1. Ni₅Mn (Imm2, No. 44), fixed MnPd₅ cell: HSE06 theoretical Eg 0.00 eV
2. Au7In2Ga2 (C2/m): optB88-vdW theoretical Eg 0.00 eV
3. Nb₂V₉ (C2/m, No. 12), pressurized to 9 GPa: LDA theoretical Eg 0.00 eV
4. Fe₃MnHf₄ (P4/mmm, No. 123), pressurized to 2 GPa: PBEsol theoretical Eg 0.00 eV
5. SnNaScS₄ (Imma, No. 74): TM theoretical Eg 0.70 eV
6. Al₂Ga₂B₃As₇ (R3m, No. 160), (0001) in-plane biaxial strain of +1.5%: HSE06 theoretical Eg 0.86 eV
7. GaTl₃Ni₄Mn₄Nb₄ (P4̄3m, No. 215), fixed Nb₄Mn₄Ni₄Al₃Ga cell: HSE06 theoretical Eg 0.00 eV
8. In4PAsSb2 (Aem2): vdW-DF2 theoretical Eg 0.00 eV